When transition state 1 in the aqueous-phase Al–O scission of the Al2O3 model cluster AlCl2(H2O)-OAl(OH)2(H2O) by HF (3 further explicit waters, etchant at 1 mol/L, a path on which the metal first binds the new group; at this point: Al-F forms) is calculated with B3LYP-D4/C-PCM, the r(Al–O_leaving) is 1.798 Å, the magnitude of the imaginary wavenumber is 128 cm⁻¹, the r(Al–F, forming) is 2.578 Å and the angle θ between the incipient bond and the bond to the leaving group (LG) is 78 °. We ran ωB97X-D3(BJ) on the transition state of the gas-phase ligand exchange MoO2(acac)2 + Al(CH3)3 → MoO2(acac)(CH3) + Al(acac)(CH3)2 (singlet path; acac: acetylacetonate) and found that its length of the developing aluminum–oxygen bond is 1.92 Å and its Mayer bond order of the incipient Al···O bond is 0.54.